| Crystal | Space group | Theory | Average DOS within approximately ±0.4 eV of the Fermi level [states/eV per atom] | DOS spin polarization near E_F [%] | Largest on-site spin moment [μ_B] |
|---|---|---|---|---|---|
| Nb2Ru7Co3 | Pm | DFT (r2SCAN) | 0.953 | -10.71 | 1.696 |